Computed values

the study of a defect (r2SCAN, against HSE06's band edges) run on Sr2Bi2O2S3 (space group #12), germanium incorporated on the bismuth sublattice (Ge_Bi) finished: formation energy of the defect with the Fermi level at mid-gap, under growth conditions that favour it = 1.34 eV
r2SCAN run on Zr6In4C3H2 (space group #156) (remark: the magnetic order is undecided) finished: site magnetic moment (max.) = 0.05 μ_B, magnetic polarization J = 0.02 T, Fermi-level spin polarization magnitude = 7 %
r2SCANh run on LiCoMnO4 (space group #91) finished: calculated Eg = 2.9 eV
r2SCAN run on chalcopyrite AgAlTe2 (1 0 2) finished: surface energy σ = 0.4 J/m2